Calculated properties

Within DFT (PBEsol), Ir substituting for Si in orthorhombic SiSe2 (Ibam) (1 in 12) is found to have a net magnetic moment of the simulation cell (spin only) of 1 Bohr magnetons and a maximum local spin moment of 0.385 Bohr magnetons.